Formula  Space group  System  Theory  Remark  Isotropic ⁹¹Zr hyperfine coupling a [MHz]
m-ZrO2  -  Ca_Zr–H_i complex, charge 0, spin 1/2, about C1 symmetry, nucleus: Zr with 7 O at 2.05 to 2.32 Å, 2.14 Å from the atom with the most spin  r2SCAN on HSE06 geometries  this charge is never the stable one; the isotropic part is numerically unsure by about 3 MHz; the isotropic part lacks core polarization; in a test radical the isotropic part was over 25% off the all-electron value  9.17
HfZrO4  Pc  Ga on Hf's site next to a vacancy of O, polar orthorhombic phase, Hf and Zr in alternate (001) planes, charge -2, spin 1/2, on the O site with 2 Hf and 1 Zr at a mean 2.11 Å, about C1 symmetry, nucleus: Zr with 7 O at 2.04 to 2.25 Å, 3.52 Å from the atom with the most spin  DD-PBE0 on HSE06 geometries  hardly checked against measurements for such a metal; much of the isotropic part may be the PAW potential's error; the isotropic part is numerically unsure by about 3 MHz; the orbital term is left out, and may be large; the isotropic part lacks core polarization  -8.65